DFT results

| crystal | symmetry | system | functional | remark | result |
|---|---|---|---|---|---|
| MgZnSe2 | P-4m2 | Mo_i defect, atomically ordered alloy | DD-RSH-CAM | a lower state may be missing; this method missed its lab check on levels | FWHM at 300 K of the luminescence from hole capture by a centre of charge +1 0.32 eV |
| Ga3AlP4 | P-43m | Cr_Al defect, atomically ordered alloy | HSE06 hybrid DFT | this method missed its lab check on levels | emission FWHM at 300 K for electron capture in charge state 0 0.26 eV |
| InAl3As4 | P-43m | Li_In defect, atomically ordered alloy | DD-RSH-CAM | not converged with the cell's size; may be too deep | emission FWHM at 300 K for electron capture in charge state -1 0.34 eV |
| Al4Sb3As | P-43m | Ir_Al defect, atomically ordered alloy | DD-RSH-CAM | a lower state may be missing | emission FWHM at 300 K for electron capture in charge state +1 0.20 eV |
| GaAl3P4 | P-43m | B_P defect, atomically ordered alloy | HSE06 hybrid DFT | - | emission FWHM at 300 K for electron capture in charge state -1 0.36 eV |
| Al7BN8 | Cm | Fe_Al defect, ordered alloy, Wyckoff position 4b, coordinated by 4 N at an average distance of 1.90 Å | DD-RSH-CAM | this method missed its lab check on levels | FWHM at 300 K of the luminescence from hole capture by a centre of charge -1 0.64 eV |
| CuAu-ordered GaAlAs2 | - | vanadium substituting for Ga, atomically ordered alloy | DD-RSH-CAM | this method missed its lab check on levels | FWHM at 300 K of the luminescence from hole capture by a centre of charge -1 0.27 eV |
| cubic SrTiO3 | Pm-3m | K_i defect | DD-RSH-CAM | a lower state may be missing; this method missed its lab check on levels | FWHM at 300 K of the luminescence from hole capture by a centre of charge 0 0.75 eV |
| GaAl7N8 | Cm | Nb_Ga defect, atomically ordered alloy | DD-RSH-CAM | - | FWHM at 300 K of the luminescence from hole capture by a centre of charge +1 0.66 eV |
| 3R-MoS2 | R3m | Mn_Mo defect | HSE06 hybrid DFT | this method missed its lab check on levels | emission FWHM at 300 K for electron capture in charge state 0 0.19 eV |
| rhombohedral BaTiO3 | R3m | Ni_i defect | DD-RSH-CAM | a lower state may be missing; this method missed its lab check on levels | FWHM at 300 K of the luminescence from hole capture by a centre of charge +1 0.83 eV |
| alpha-MoTe2 | - | Pt_Mo defect | HSE06 hybrid DFT | a charge may not be stable | FWHM at 300 K of the luminescence from hole capture by a centre of charge -1 0.23 eV |
| Al2SbAs | P-4m2 | Fe_i defect, atomically ordered alloy | DD-RSH-CAM | a lower state may be missing; this method missed its lab check on levels | FWHM at 300 K of the luminescence from hole capture by a centre of charge +1 0.24 eV |
| Mg3CdTe4 | P-43m | Ge_Te defect, atomically ordered alloy | HSE06 hybrid DFT | - | FWHM at 300 K of the luminescence from hole capture by a centre of charge -1 0.40 eV |
| MgZn7Se8 | F-43m | Sc on Zn's site, an ordered alloy, on the 4b site with 4 Se neighbours at a mean 2.47 Å | DD-RSH-CAM | this method missed its lab check on levels | FWHM at 300 K of the luminescence from hole capture by a centre of charge 0 0.31 eV |
| Si2CN4 | Aea2 | Ga_C defect | DD-RSH-CAM | this method missed its lab check on levels | emission FWHM at 300 K for electron capture in charge state 0 0.70 eV |